First-principles data

| Formula | Symmetry | Case | Functional | Remark | Result | experimental value |
|---|---|---|---|---|---|---|
| ordered PbZr0.5Ti0.5O3 | Pmm2 | - | PBEsol | - | calculated maximum gap around the Fermi energy 2.288 eV; calculated energy of the lowest unoccupied state relative to the highest occupied state 2.288 eV | - |
| lithium zirconium lead oxide Li4ZrPbO6 | C2 | - | r²SCAN | - | CBM effective mass 0.72 mₑ | - |
| manganese oxide MnO | - | (001)-cut slab, thickness ≈ 11 Å, Ni substituted for the outermost Mn | PBE | - | E_vac − EF 4.47 eV | - |
| strontium magnesium iron hydride SrMg2FeH8 | P-3m1 | neutral Li at an interstitial site, calculated in a cell of 36 atoms | PBE | doubtful | total spin magnetic moment of the cell 0.333 μ_B; maximum local spin moment 0.073 μ_B | - |
| O3-type NaCrS2 | R-3m | (11-20) surface, 8.8 Å film | LDA | - | calculated bandgap energy 0.00 eV | - |
| magnesium manganese oxide Mg4MnO5 | R-3m | neutral O-site vacancy (site 2 of 3), calculated in a cell of 40 atoms | PBE | doubtful: the moment doesn't fit the electron count, so bands are partly filled on this k-mesh | total spin magnetic moment of the cell 18.87 μ_B; maximum local spin moment 4.396 μ_B | - |
| Sr3CaAl6O13 | R3m | - | PBE0@PBE | - | calculated bandgap energy 5.83 eV | - |
| cesium lutetium sulfide CsLuS2 | R-3m | (11-20)-oriented surface, 7.9 Å thick | r2SCAN+rVV10 | - | electron affinity (EA) 1.59 eV | - |
| (010) ordered AlP0.5As0.25Sb0.25 surface | Cm | 6.1 Å thick | PBE | - | surface energy per unit area 0.72 J/m² | - |
| intermetallic CoPt | - | (001)-cut slab, ~9 Å thick ({10-10} of the parent hexagonal lattice), outermost Pt replaced by Fe | PW91 | - | net magnetic moment μ 1.70 μB per atom | - |
| quartz (SiO2) | P3121 | (0001)-oriented surface, 9.1 Å thick | HSE06@PBE | - | valence band maximum below the vacuum level 9.76 eV | SiO2 (amorphous): ionisation energy = 9.4 eV |
| (110) CsCl-type IrAl surface | - | 8.5 Å thick | PBEsol | - | E_vac − EF 5.16 eV | - |
| ordered Hf0.25Ti0.75N | R-3m | C replacing N (next to 3 Hf and 3 Ti), on 1 of 16 sublattice sites | r²SCAN | - | substitution energy 1.54 eV | - |
| In4PAs3 | Cmm2 | neutral In vacancy (site 4 of 4), 32-atom cell | PBE | - | average nearest-neighbor outward relaxation at the defect site -0.282 Å; largest host-atom relaxation distance 0.366 Å | - |
| hafnium tin oxide HfSn3O8 | P2/m | neutral Li at an interstitial site, calculated in a cell of 24 atoms | PBE | - | calculated maximum gap around the Fermi energy 1.326 eV; calculated energy of the lowest unoccupied state relative to the highest occupied state 0.000 eV | - |
| (10-10) w-AlN surface | - | 10.8 Å thick | PBEsol | - | valence band maximum below the vacuum level 5.72 eV | AlN (P63mc): ionisation energy = 9.5 eV (air-exposed epitaxial film, unchanged after sputter and anneal, synchrotron ARUPS) |